According to LAK + Landauer transport, the Σ3 (112) symmetric tilt grain boundary about the [1-10] axis in CsCl-type RuAl, with Al substituting for Ru (with 4.59 solute atoms per square nanometre) (remark: the same calculation in r2SCAN missed its lab check on pure metals' clean boundaries; the solute changed the boundary's structure; may not be converged) has a change in specific resistance relative to the clean grain boundary of 1.22 fΩ m², a resistance–area product (RA) of 1.92 fΩ m², an average electron reflection coefficient of 72.4 % and an area-normalised Landauer conductance, G/A of 0.3768 ×10¹⁵ S/m². At the r2SCAN + Landauer transport level, the Σ3 (112) symmetric tilt grain boundary about the [1-10] axis in CsCl-type NiAl, with Al substituting for Ni (with 2.49 solute atoms per square nanometre) (remark: this method missed its lab check on pure metals' clean boundaries; may not be converged) shows a change in specific resistance relative to the clean grain boundary of 0.068 fΩ m², a resistance–area product (RA) of 0.359 fΩ m², an average electron reflection coefficient of 27.3 % and an area-normalised Landauer conductance, G/A of 0.7611 ×10¹⁵ S/m². According to PBEsol + Landauer transport, Mn at the Σ5 (210)[001] symmetric tilt grain boundary in fcc Rh (substituting for Rh, 1.24 solute atoms per nm²) (remark: the same calculation in r2SCAN missed its lab check on pure metals' clean boundaries; what a magnetic solute adds depends strongly on the functional; may not be converged) has a change in specific resistance relative to the clean grain boundary of 0.040 fΩ m², a resistance–area product (RA) of 0.357 fΩ m², an average electron reflection coefficient of 45.5 % and an area-normalised Landauer conductance, G/A of 1.275 ×10¹⁵ S/m². At the r2SCAN + Landauer transport level, the hcp Ru (11-23)[1-100] symmetrical tilt grain boundary containing O (interstitial, 1.21 solute atoms/nm²) (remark: this method missed its lab check on pure metals' clean boundaries; may not be converged) shows a change in specific resistance relative to the clean grain boundary of -0.032 fΩ m², a resistance–area product (RA) of 0.617 fΩ m², an average electron reflection coefficient of 51.8 % and an area-normalised Landauer conductance, G/A of 0.8397 ×10¹⁵ S/m². According to PBEsol + Landauer transport, Mn on the Al site at the Σ5 (210)[001] symmetric tilt grain boundary of L1_2 Al3Sc (with 2.68 solute atoms per square nanometre) (remark: the same calculation in r2SCAN missed its lab check on pure metals' clean boundaries; what a magnetic solute adds depends strongly on the functional; may not be converged) has a change in specific resistance relative to the clean grain boundary of 0.79 fΩ m², a resistance–area product (RA) of 2.27 fΩ m², an average electron reflection coefficient of 56.8 % and an area-normalised Landauer conductance, G/A of 0.2502 ×10¹⁵ S/m². According to PBEsol + spin-orbit coupling + Landauer transport, the fcc Ir Σ11 (113)[1-10] symmetric tilt GB with Zn at the boundary (dopant on Ir site, 2.72 dopant atoms/nm²) (remark: the same calculation in r2SCAN missed its lab check on pure metals' clean boundaries; may not be converged) has a change in specific resistance relative to the clean grain boundary of 0.171 fΩ m², a resistance–area product (RA) of 0.500 fΩ m², an average electron reflection coefficient of 49.2 % and an area-normalised Landauer conductance, G/A of 0.9841 ×10¹⁵ S/m². At the PBEsol + Landauer transport level, Cu at the Σ3 symmetric tilt GB (coherent twin, plane (112), axis [1-10]) in bcc Mo (dopant on Mo site, 8.22 dopant atoms/nm²) (remark: the same calculation in r2SCAN missed its lab check on pure metals' clean boundaries; may not be converged) shows a change in specific resistance relative to the clean grain boundary of 0.193 fΩ m², a resistance–area product (RA) of 0.842 fΩ m², an average electron reflection coefficient of 51.1 % and an area-normalised Landauer conductance, G/A of 0.6070 ×10¹⁵ S/m². According to LAK + Landauer transport, Cl substituting for Cu at the (112)[1-10] symmetric tilt grain boundary in θ-CuAl2 (1.21 solute atoms per nm²) (remark: the same calculation in r2SCAN missed its lab check on pure metals' clean boundaries; may include another fault beside the boundary; a lower structure may exist; may not be converged) has a change in specific resistance relative to the clean grain boundary of 0.212 fΩ m², a resistance–area product (RA) of 0.824 fΩ m², an average electron reflection coefficient of 44.5 % and an area-normalised Landauer conductance, G/A of 0.5404 ×10¹⁵ S/m². At the r2SCAN + Landauer transport level, the Ni-decorated Σ3(112)/[1-10] STGB in fcc-Cu (dopant on Cu site, 6.39 dopant atoms/nm²) (remark: this method missed its lab check on pure metals' clean boundaries; the solute hardly binds there; the solute's site lies off the boundary plane; may not be converged) shows a change in specific resistance relative to the clean grain boundary of 0.084 fΩ m², a resistance–area product (RA) of 0.189 fΩ m², an average electron reflection coefficient of 17.6 % and an area-normalised Landauer conductance, G/A of 0.9291 ×10¹⁵ S/m². At the LAK + Landauer transport level, substitutional Mo on Ti sites at the (011) twin boundary in C54 TiSi2 (3.53 solutes/nm², a < b < c setting) (remark: the same calculation in r2SCAN missed its lab check on pure metals' clean boundaries; the solute hardly binds there; the solute's site lies off the boundary plane; may not be converged) shows a change in specific resistance relative to the clean grain boundary of 0.643 fΩ m², a resistance–area product (RA) of 1.46 fΩ m², an average electron reflection coefficient of 47.3 % and an area-normalised Landauer conductance, G/A of 0.3244 ×10¹⁵ S/m². According to LAK + Landauer transport, a C11b MoSi2 bicrystal with Ag-for-Mo substitution at its (112)[1-10] symmetric tilt boundary (with 4.89 solute atoms per square nanometre) (remark: the same calculation in r2SCAN missed its lab check on pure metals' clean boundaries; the solute changed the boundary's structure; may not be converged; sensitive to the cell, as the crystal has few channels) has a change in specific resistance relative to the clean grain boundary of 45.9 fΩ m², a resistance–area product (RA) of 62.2 fΩ m², an average electron reflection coefficient of 87.9 % and an area-normalised Landauer conductance, G/A of 0.01412 ×10¹⁵ S/m². According to r2SCAN + Landauer transport, Co substituting for Si at the asymmetric 61.9° grain boundary (1 -5 5)/(-7 -1 1) (Σ17) in fluorite CoSi2 (lowest-energy configuration found, 3.96 antisites/nm²) (remark: this method missed its lab check on pure metals' clean boundaries; includes any change in the boundary's own structure; may depend on the cell's size; without spin, though a magnetic state lies lower; may not be converged) has a change in specific resistance relative to the clean grain boundary of 0.33 fΩ m².